{"compound": "Ga2AlNP2", "space_group": "Imm2", "system": "(100) surface, 7.3 Å film", "method": "PBE0@PBE", "computed energy gap [eV]": 1.9}
{"compound": "AgCuAs2Te2", "space_group": "Pmn21", "system": "(100) surface, t_film = 4.4 Å", "method": "DFT-PBE", "remark": "doubtful: the gap is so narrow that the bands may be crossed or inverted", "computed energy gap [eV]": 0.1}